Simulation summary

Formula & Case & Functional & Remark & Result \\
\hline
amorphous SiO2 with 4.1 OH per nm² & reaction O-H* + HfCl4 → O-HfCl3* + HCl at a full inhibitor layer of dichlorodimethylsilane (bound by SiMe2Cl2 + H* → SiC2H6Cl* + HCl; 2.8 per nm²), less one molecule per cell,, 1.45 nm² cell & r²SCAN+rVV10 & not checked against measurements; one patch of a glass that a learned potential made; the slab has a lower form & energy of the transition state with respect to the separated reactants -0.19 eV; ΔE‡ (from the adsorbed state) 0.71 eV; ΔE$_{TS}$ = E$_{TS}$(with inhibitor) − E$_{TS}$(without inhibitor), best site on each surface 0.54 eV; adsorbed-product state energy with respect to the isolated reactants -0.33 eV; E(separated products) − E(separated reactants) -0.22 eV \\
amorphous Al2O3 with 7.2 OH per nm² & reaction O-H* + MoCl5 → O-MoCl4* + HCl at a full inhibitor layer of phenol (bound by phenol + OH* → C6H5O* + H2O; 3.6 per nm²), 1.11 nm² cell & optB88-vdW//r²SCAN+rVV10 & not checked against measurements; from a constrained structure, not a true saddle; one patch of a glass that a learned potential made; the slab has a lower form & energy of the transition state with respect to the separated reactants 1.32 eV; ΔE‡ (from the adsorbed state) 2.18 eV; ΔE$_{TS}$ = E$_{TS}$(with inhibitor) − E$_{TS}$(without inhibitor), best site on each surface 2.55 eV \\
OH-terminated amorphous HfO$_{2}$ (6.7 OH nm⁻²) & reaction Hf(NMe2)4 → HfC8H24N4(H)* (in which the surface's O-H bond parts, with what it took from the surface in brackets; Hf(NMe2)4 = tetrakis(dimethylamido)hafnium) at a full inhibitor layer of butylphosphonic acid (bound by BuPO3H2 + OH* → PC4H10O3* + H2O; 3.3 per nm²), 1.19 nm² supercell & optB88-vdW//r²SCAN+rVV10 & not checked against measurements; an unconfirmed saddle; one patch of a glass that a learned potential made & energy of the transition state with respect to the separated reactants 0.24 eV; ΔE‡ (from the adsorbed state) 1.29 eV; ΔE$_{TS}$ = E$_{TS}$(with inhibitor) − E$_{TS}$(without inhibitor), best site on each surface 2.51 eV \\
bare Ru(0001) & reaction Hf(NMe2)4 → C8H23HfN4* + H* (by C-H scission; Hf(NMe2)4 = tetrakis(dimethylamido)hafnium) at a full inhibitor layer of 1,2,4-triazole (bound by triazole → C2H3N3*; 3.8 per nm²), less one molecule per cell,, 1.57 nm² cell & r²SCAN+rVV10 & not checked against measurements; an unconfirmed saddle & energy of the transition state with respect to the separated reactants -0.62 eV; ΔE‡ (from the adsorbed state) 0.43 eV; ΔE$_{TS}$ = E$_{TS}$(with inhibitor) − E$_{TS}$(without inhibitor), best site on each surface 2.95 eV \\